Computed values

formula & symmetry & theory & result \\
\hline
tetragonal Zr₂SiAsS₂ & P4̄m2 & DFT (r2SCAN) & elastic shear modulus 60.3 GPa; modulus of elasticity 156 GPa; Poisson ratio (ν) 0.29; density 5.49 g/cm³; hydrostatic bulk modulus 126 GPa; Ranganathan–Ostoja-Starzewski anisotropy index 0.35 \\
YPdCuGe2 & I-4m2 & DFT (r2SCAN) & theoretical electronic band gap 0.00 eV \\